Simulation summary

non-crystalline In-Ga-Sn oxide with In, Ga and Sn in a 1:1:1 molar ratio / TASK (remark: a learned potential made the glass; not checked against measurements; this method's gaps are too narrow, to judge by measurements on In-Ga-Zn oxides; larger cells give narrower gaps) / calculated gap with band-tail states included 2.39 eV
second transition state for Sn–O bond cleavage by aqueous F⁻ in the SnO₂ cluster model Sn(OH)₃-OSn(OH)₃, 6 further explicit waters, etchant at 1 mol/L, a path on which the metal first binds the new group; at this point: H transfer / ωB97M-V/SMD//B3LYP-D4 / Wiberg bond index (WBI) for the Sn-O bond to the departing group 0.28 / IAO-derived charge of the tin center 1.96 e / IAO charge on the leaving O -0.76 e